First-principles data

Crystal; Symmetry; Case; Method; Remark; Substitution energy [eV]
hexagonal WSi2; #180; substitutional cobalt impurity at the silicon site, substitution level 1/18; r2SCAN+rVV10; -; 0.44
ZrPdAs; #157; substitutional titanium impurity at the zirconium site, substitution level 1/9; HSE; -; 0.72
Mg3CdZn2Te6; #1; substitutional sulfur impurity at the tellurium site (site 5 of 6), substitution level 1/24; GGA-PBEsol; -; -0.88
Zr6FeGa2; P-62m; Pb substituting for Ga, 1 in 6; r²SCAN; -; 0.48
Au7Zn; #225; substitutional indium impurity at the zinc site, substitution level 1/4; GGA-PBEsol; -; -0.08
delafossite ScCuO2; #166; substitutional platinum impurity at the copper site, substitution level 1/7; TM; doubtful: it includes the strain energy of another functional's geometry; 1.17
Ca4Zr3TaN8; #166; substitutional oxygen impurity at the nitrogen site (next to 3 Ca and 3 Zr), substitution level 1/16; MACE-MPA-0 (machine-learned potential); -; -2.75
NbMoSi2C4; #156; substitutional aluminum impurity at the molybdenum site, substitution level 1/4; r2SCAN+SOC; -; -1.46
Mg6Pt5Au; #10; substitutional tin impurity at the magnesium site (next to 2 Au, 4 Mg and 6 Pt), substitution level 1/12; MACE-MPA-0 (machine-learned potential); -; 0.86
MgTiF6; #225; substitutional calcium impurity at the magnesium site, substitution level 1/8; HSE; doubtful: it includes the strain energy of another functional's geometry; -0.79
Hf3Si2; #127; substitutional arsenic impurity at the silicon site, substitution level 1/12; HSE; -; -0.48
τ-MnAl; P4/mmm; Sb substituting for Mn, 1 in 16; PET-OMat-S (machine-learned potential); -; 2.41
MgGa2SnAs4; I-42m; Ge substituting for Ga, 1 in 8; vdW-DF-cx; doubtful: it includes the strain energy of another functional's geometry; 1.03
Ta2Nb2MoP5; P-6m2; Bi substituting for Ta, 1 in 6; r2SCAN+SOC; -; 6.06
PbHgSSe; #156; substitutional silver impurity at the lead site, substitution level 1/9; GGA-PBEsol; -; 1.43
HfNbN2; #187; substitutional phosphorus impurity at the nitrogen site (next to 3 Hf and 3 Nb), substitution level 1/24; GGA-PBEsol; doubtful: two programs disagree under PBEsol; 3.58
CaSnO3; Pnma; Bi substituting for Ca, 1 in 8; r²SCAN; -; 6.40
Sr2Pt3Al4Ge; #115; substitutional gallium impurity at the germanium site, substitution level 1/4; r2SCAN+SOC; doubtful: it includes the strain energy of another functional's geometry; -0.11
Sr2AgGeSi2; Fmmm; Ga substituting for Si, 1 in 8; DFT-LDA; doubtful: it includes the strain energy of another functional's geometry; 0.14
SrAuAs; P63/mmc; Ge substituting for As, 1 in 8; GGA-PBEsol; doubtful; 0.72
Au12Ge; Im-3; Pd substituting for Au, 1 in 24; r²SCAN; -; -0.47
MoP2; Cmc21; Gd substituting for Mo, 1 in 12; HSE; doubtful: it includes the strain energy of another functional's geometry; 1.88
CaRhGa3; I4mm; Al substituting for Ga (8-fold site), 1 in 15; r2SCAN+SOC; doubtful: it includes the strain energy of another functional's geometry; -0.17
BaIrIn2; R3m; Zn substituting for In (site 2 of 2), 1 in 16; HSE; -; 0.31